Simulation summary

* GaMnLa₂O₆ in I4/m, no. 87: GGA-PBE formation energy from the elements -2.59 eV atom⁻¹
* K₄MoO₈S in F222, no. 22: r²SCAN formation energy from the elements -2.13 eV atom⁻¹
* CoAsS in Pmn21: r²SCAN formation energy from the elements -0.48 eV atom⁻¹
* Al(OH)F₂·H₂O in Cmc2₁, no. 36: r2SCAN+rVV10 formation energy from the elements -2.26 eV atom⁻¹
* Rh₃BaO₆ in C2/m, no. 12: r2SCAN+rVV10 formation energy from the elements -1.44 eV atom⁻¹
* BaLi₂GeS₄ in I-42m, no. 121: r2SCAN+rVV10 formation energy from the elements -1.47 eV atom⁻¹
* FeLiO₂ in I-42d, no. 122: HSE formation energy from the elements -1.94 eV atom⁻¹; vs observed: FeLiO2 (cubic, Fm-3m): formation enthalpy = -769 kJ/mol (298 K)
* double perovskite WNiBa₂O₆: r2SCAN+U formation energy from the elements -2.62 eV atom⁻¹